First-principles data

Within HSE06 ΔSCF on r2SCAN geometries, a complex of a C substitutional on S and a F substitutional on S in molybdenite (MoS$_{2}$) (space group P6$_{3}$/mmc) (2H polytype, at the measured lattice, charge -1, atom: Mo with 1 C at 1.99 Å, 1 F at 2.23 Å and 4 S at 2.39 to 2.40 Å, 2.0 Å from the defect) (remark: such values missed their lab check, which had only other elements) is found to have a core-level Mo 3d binding-energy shift (relative to the perfect crystal) of -0.33 eV.

Within r2SCAN+rVV10, the reaction H* + H* → H2(g) (recombinative desorption) at the two atoms of one dimer (Si-H and Sn-H) on Si(001)-(2×1):H (A = 2.36 nm² per surface cell) (remark: the surface rearranged as it relaxed) is found to have a H-H distance at the transition state (a bond that the reaction forms) of 1.05 Å, a Si-H distance at the transition state (a bond that the reaction breaks) of 1.63 Å, a Sn-H distance at the transition state (a bond that the reaction breaks) of 2.44 Å and a lower bound on the transition state's imaginary frequency of 942 cm-1.

Within r²SCAN, a freestanding nanowire (growth direction [100], diameter 1 nm) of Al2 Cu1 (space group I4/mcm) (wire stoichiometry Al$_{22}$Cu$_{11}$, 33-atom 1D unit cell, axial current, 300 K, resolved by projection on spheres around the atoms) (remark: partly reconstructed from the ideal cut) is found to have a share of the ballistic conductance (on the undercoordinated atoms) of 68.0 %.

Within B2GP-PLYP-D3(BJ)//ωB97X-D3(BJ), the splitting of a free TeBr$_{4}$ molecule into neutral TeBr$_{3}$ and Br fragments (remark: not checked against measurements) is found to have a bond dissociation energy at 0 K of 1.82 eV.

mixed H/Cl-terminated Si(110), made from the one-H-per-top-Si-atom surface by replacing 7.2 H per nm² with Cl (surface area of 1.25 nm² per cell) was studied in rev-vdW-DF2//r2SCAN+rVV10 (remark: r2SCAN+rVV10 missed its lab check on level shifts), where its shift of the vacuum level from the unmodified surface (against the potential deep in the slab) equals 1.03 eV.

Within r2SCAN+rVV10, the reaction O-H* + MoO2Cl2 → O-MoOCl2(OH)* on a-TiO$_{2}$ (4.1 OH/nm²) (A = 1.46 nm² per cell) (remark: one patch of a glass that a learned potential made) is found to have a length of the new H-O bond in the product of 0.99 Å and a length of the new Mo-O bond in the product of 1.84 Å.

Within r2SCAN+rVV10, the reaction O-[C3H9Si]* + WCl5 → O-WCl4* + [C3H9Si]Cl at a full inhibitor layer of (dimethylamino)trimethylsilane (bound by SiMe3(NMe2) + H* → SiC3H9* + C2H7N; 2.8 per nm²), less one molecule per cell, on amorphous SiO2 with 4.1 OH per nm² (1.45 nm² cell) (remark: an unconfirmed saddle; one patch of a glass that a learned potential made; the slab has a lower form) is found to have a Bader charge of the reacting O atom at the transition state of -1.43 e, a Bader charge of the reacting Si atom at the transition state of 2.83 e, a Bader charge of the reacting W atom at the transition state of 2.43 e and a Bader charge of the reacting Cl atom at the transition state of -0.57 e.

An O atom (bonded to 1 In and 3 Zn; 3.66 Å from the defect) at an O vacancy holding one H (charge +1; as H on metal; the missing O was bonded to 1 Ga and 2 Zn; nearest metals Zn at 1.9 Å, Ga at 1.9 Å, Zn at 2.3 Å, Zn at 3.5 Å and In at 3.6 Å) in amorphous InGaZnO_x (In/Ga/Zn molar ratio 1/1/4) was studied in HSE06 on r2SCAN geometries (remark: such values missed their lab check; a learned potential made the glass; the sign means little, as η is near 1), where its quadrupole coupling C_Q of ¹⁷O equals -2.57 MHz.

Within B2GP-PLYP-D3(BJ)//ωB97X-D3(BJ), the reaction S$_{3}$(g) + e⁻ → S$_{2}$(g) + S⁻(g) (parent molecule: trisulfur) (remark: not checked against measurements) is found to have a thermochemical threshold energy at 0 K of 0.49 eV.

an interstitial O2 molecule in amorphous In-Ga-Zn oxide (In:Ga:Zn = 1:1:2) (at a site beside a void where it rests at charge 0 as a triplet O2 molecule, with O bonded to no metal, and O bonded to Zn at 2.46 Å) was studied in DD-PBE0 (remark: a learned potential made the glass; not checked against measurements, and a related check on crystals missed; one site in one model), where its effective correlation energy U equals 0.05 eV.

the reaction Pt(MeCp)(CH3)* → Pt(CH3)* + (MeCp)* on Si-terminated PtSi(011) (axes b < a < c) was studied in r2SCAN+rVV10//rev-vdW-DF2 (remark: this method puts whole depositions too far uphill), where its reaction energy (each species adsorbed separately) equals -0.44 eV.

the reaction RhHCl2* + H* → RhCl2* + H2* on Al/Rh-terminated RhAl(110) was studied in RPBE//rev-vdW-DF2, where its activation barrier from the separately adsorbed reactants equals 0.68 eV.

A Ga atom (bonded to 4 O at 1.81 to 1.90 Å) (the higher in coupling of 2 such) in amorphous InGaZnO_x (In/Ga/Zn molar ratio 2/3/1) (defect-free, melt-quenched sample 2) was studied in LAK on r2SCAN geometries (remark: such values missed their lab check; a learned potential made the glass), where its quadrupole coupling C_Q of ⁷¹Ga equals 19.4 MHz.

(Sc, Ta):HfO$_{2}$, antipolar orthorhombic Pbca, Sc/(all cations) = 12.5%, Ta/(all cations) = 12.5% (stress-free, Hf$_{24}$Sc$_{4}$Ta$_{4}$O$_{64}$ SQS supercell, one configuration) was studied in r2SCAN+rVV10, where its volume per cation site equals 32.46 Å³.

Within r2SCAN with half a core hole, an O atom (neighbours In at 2.05 Å (which has 6 O), In at 2.12 Å (5 O), In at 2.13 Å (6 O)) in amorphous InGaZnO4 (defect-free, quenched sample 6, 1 eV broadening, energy scale calibrated to ZnO's measured peak) (remark: such values missed their lab check; a learned potential made the glass) is found to have an onset of the O K-edge absorption (where the cross-section reaches 0.25 Mb) of 531.16 eV, a centroid of the O K-edge absorption (over 528 to 548 eV) of 538.37 eV, a peak energy of the O K-edge absorption (1st of 3 peaks) of 532.7 eV, a peak energy of the O K-edge absorption (2nd of 3 peaks) of 538.4 eV and a peak energy of the O K-edge absorption (3rd of 3 peaks) of 546.5 eV.

Within harmonic transition-state theory on optB88-vdW//rev-vdW-DF2, the formation of SiI$_{2}$* and iPr-AMD* from SiI$_{2}$N(C(CH$_{3}$)(NCH(CH$_{3}$)$_{2}$))(CH(CH$_{3}$)$_{2}$)* on δ-Ni$_{2}$Si(100) terminated by nickel (unit cell edges b < a < c) (iPr-amd: N,N'-diisopropylacetamidinate) (remark: the same calculation in rev-vdW-DF2 missed its lab check on barriers; a bond is so stretched that an adsorbate may be little more than its pieces) is found to have a log10 of the backward rate constant in s⁻¹ (300 °C, per site at unit coverages) of 1.8.

Within r2SCAN on HSE06 geometries, an Al substitutional on Si in Hf1 O4 Si1 (space group I4$_{1}$/amd) (charge 0, spin 1/2, about Cs symmetry, nucleus: Hf with 8 O at 2.09 to 2.35 Å, 2.35 Å from the atom with the most spin) (remark: a lower, rearranged state exists) is found to have a net spin on the atom (in its Voronoi cell) of -0.009 electrons.

BN* dissociation to B* and N* on the Si-terminated NbSi$_{2}$(10-12) surface was studied in harmonic transition-state theory on optB88-vdW//rev-vdW-DF2 (remark: the same calculation in rev-vdW-DF2 missed its lab check on barriers; the surface itself rearranges), where its log10 of the forward rate constant in s⁻¹ (200 °C) equals 3.8, its log10 of the forward rate constant in s⁻¹ (300 °C) equals 5.4, its log10 of the forward rate constant in s⁻¹ (400 °C) equals 6.6 and its log10 of the backward rate constant in s⁻¹ (300 °C, per site at unit coverages) equals 4.0.

Al(CH$_{3}$CH(CH$_{2}$)CH$_{3}$)I2 adsorbed on Al-terminated Al$_{3}$Ta(110) was studied in r2SCAN+rVV10//rev-vdW-DF2 (remark: the same calculation in rev-vdW-DF2 missed its lab check on binding energies), where its harmonic free energy of adsorption at 10 Pa (200 °C) equals -0.96 eV, its harmonic free energy of adsorption at 10 Pa (300 °C) equals -0.67 eV and its harmonic free energy of adsorption at 10 Pa (400 °C) equals -0.38 eV.

Within HSE, Cl on O's site in a stack of amorphous SiO2 between Mo(110) electrodes with 1.8 more O per nm² (2.0 Å from the electrode's outer plane at interface 1, at a site bonded to 2 Mo + 1 Si, 8.9×10¹³ per cm²) (remark: one site in one model; the defect moves or rebonds away from this site; includes another atom's leaving its site; includes a wider rearrangement of the stack; only its sign was checked against measurements) is found to have a shift of the electron barrier (positive if the effective work function rises) of 0.15 eV.

Within r2SCAN with half a core hole, an O atom (neighbours Ga at 1.90 Å (which has 5 O), Zn at 1.91 Å (4 O), Zn at 2.01 Å (5 O), Zn at 2.22 Å (4 O)) in amorphous InGaZnO_x (In/Ga/Zn molar ratio 1/3/6) (sample 4, generated by quenching, no defect introduced, smeared by 1 eV, energy axis anchored to the peak position measured for ZnO) (remark: not checked against measurements; a learned potential made the glass) is found to have a peak cross-section of the O K-edge absorption (1st of 3 peaks) of 1.33 Mb, a peak cross-section of the O K-edge absorption (2nd of 3 peaks) of 0.77 Mb and a peak cross-section of the O K-edge absorption (3rd of 3 peaks) of 0.89 Mb.

the gas-phase reaction HfCp2Cl2 + B(OH)(OSiH3)2 → Hf(OB(OSiH3)2)CpCl2 + CpH (second reactant: a molecular model of boron's hydroxyl; surface modeled: silica) was studied in transition-state theory with Eckart tunneling on r2SCAN-D4//ωB97X-D3(BJ) (remark: not checked against measurements; part of the path wasn't followed, so the barrier may be higher), where its log10 of the rate constant in cm³ molecule⁻¹ s⁻¹ (100 °C, high-pressure limit) equals -23.7, its log10 of the rate constant in cm³ molecule⁻¹ s⁻¹ (200 °C, high-pressure limit) equals -22.2, its log10 of the rate constant in cm³ molecule⁻¹ s⁻¹ (300 °C, high-pressure limit) equals -21.2 and its log10 of the rate constant in cm³ molecule⁻¹ s⁻¹ (400 °C, high-pressure limit) equals -20.4.

Within GGA-PBEsol, diffusion of the Ir self-interstitial along the Σ3 (112)[1-10] symmetric tilt grain boundary in CsCl-type IrAl (remark: not checked against measurements) is found to have a segregation energy from the same defect in bulk IrAl (negative if bound) of -2.70 eV.

the Ta(CO)_ads → Ta_ads + CO_ads step on the Si-terminated TaSi$_{2}$(10-12) surface was studied in RPBE//rev-vdW-DF2 (remark: this method puts whole depositions too far uphill; the surface itself rearranges), where its reaction energy (each species adsorbed separately) equals 0.62 eV.